First-principles data

Q: What does PBEsol give for SrCaNi3 (P3m1)?
A: The wavenumber of the lowest-lying optical phonon at the Brillouin zone centre (negative if imaginary) is 59.40 cm^-1.

Task: estimate the r2SCAN result for Sb substituting for Pb (site 2 of 2) in PbTiO3 (C2/c) (1 in 8) (remark: doubtful: it includes the strain energy of another functional's geometry).
Answer: energy of substitution 1.70 eV